Task: estimate the r2SCAN+D4 result for CuTe (cupric telluride) (P3m1).
Answer: density 6.68 g cm⁻³, decomposition energy ΔEd (compound minus competing phases) 29 meV atom⁻¹ and density of states at the Fermi level 0.48 per eV per atom
Experiment gives CuTe (orthorhombic, Pmmn) a density of 7.09 g/cm³ (298 K).